[GGA-PBEsol] InGa3Sb4 (Amm2): atomic volume = 30.1 Å³ per atom
[LDA] ilmenite CdSnO3 (R-3), +0.8% uniaxial strain along [0001] (remark: doubtful): reciprocal of the direction-averaged inverse hole effective mass = 2.380 m_0
[GLLB-SC] ilmenite-type MgSnO3 (R-3), at 2.5 GPa: computed Eg (direct) = 5.652 eV
[PET-MAD-S 1.6 (machine-learned potential)] WIr₃O₈ (C2/m), +1.5% (100) biaxial strain: atomic volume = 11.0 Å³ per atom